Q: What does PBE give for rhombohedral iron(II) tantalate (R3, no. 146)?
A: The highest magnetic moment on any atom is 3.27 μB, the saturation magnetization is 0.00 T and the lowest energy among non-FM spin configurations, referenced to FM is -1 meV per magnetic atom.
Experiment gives FeTa2O6 (P42/mnm) an ordered moment of 4.08 μB (for Fe).

Task: estimate the PBEsol+DMFT at 600 K result for monoclinic NiFeO(AsO4) (C2/c, no. 15) (double counting: following, kelvin: 600).
Answer: DMFT magnetic-ion character of the band-edge states (lesser of the two edge values, 0 if there is no gap or a broad band defines it) 0.0 %

Task: estimate the r2SCAN result for tetragonal NaRuSb (P4/nmm, no. 129).
Answer: heat of formation -0.32 eV atom⁻¹

Q: What does r²SCAN+U give for tetragonal Sr2FeSbO6 (I4/m, no. 87)?
A: The theoretical smallest direct gap is 2.60 eV.

Q: What does r²SCAN+rVV10 give for monoclinic MgGeO2(OH)2 (Pm, no. 6)?
A: The density is 4.34 g cm⁻³, the ΔE vs. competing phases is 14 meV/atom and the cohesive energy of the solid is 4.64 eV atom⁻¹.

Task: estimate the HSE06 result for NaHoO2 (R-3m) (remark: 4f levels left out).
Answer: theoretical smallest direct gap 6.03 eV

Q: What does r²SCAN+U+rVV10 give for CsFeGeO4 (F-43m)?
A: The average volume per atom is 20.2 Å³ per atom.

Q: What does r²SCAN+U give for triclinic Ca5Fe3O12 (P-1, no. 2)?
A: The density is 4.06 g cm⁻³.

Q: What does r2SCAN give for rhombohedral Hf2Ni8Be9 (R-3m, no. 166)?
A: The heat of formation is -0.36 eV atom⁻¹.

Q: What does HSE06 give for K2Pd3S4 (Fmmm)?
A: The heat of formation is -0.87 eV atom⁻¹.

Q: What does r2SCAN give for cubic NaBaCd4 (F-43m, no. 216)?
A: The total magnetic moment per atom is 0.00 μB per atom.

Task: estimate the r2SCAN result for triclinic Ag2PdCl5 (P-1, no. 2).
Answer: average volume per atom 23.4 Å³ per atom